Simulation summary

DFT (r2SCAN) gives NbV₂Ga in P4/mmm, No. 123 an elastic constant (C11) of 257 GPa, an elastic constant (C12) of 51.9 GPa, an elastic constant (C13) of 107 GPa, an elastic constant (C33) of 198 GPa, an elastic constant (C44) of 114 GPa and an elastic constant (C66) of 67.6 GPa.

r2SCAN+rVV10 predicts that GaTeSe₂ in P1, No. 1 has an elastic constant (C44) of 6.8 GPa, an elastic constant (C55) of 9.4 GPa, an elastic constant (C66) of 12.1 GPa, an elastic constant (C14) of 1.9 GPa, an elastic constant (C15) of 3.3 GPa and an elastic constant (C16) of 1.9 GPa.

DFT (r2SCAN) predicts that Hf₃RhIr₂Al₃ in P-62m, No. 189 has an elastic constant (C11) of 268 GPa, an elastic constant (C12) of 124 GPa, an elastic constant (C13) of 165 GPa, an elastic constant (C33) of 181 GPa and an elastic constant (C44) of 104 GPa.

DFT (r2SCAN) gives Na₅PuO₆ in C2/m, No. 12 an elastic constant (C44) of 30.8 GPa, an elastic constant (C55) of 40.8 GPa, an elastic constant (C66) of 42.1 GPa, an elastic constant (C15) of 11.8 GPa, an elastic constant (C25) of -1.8 GPa and an elastic constant (C35) of 4.1 GPa.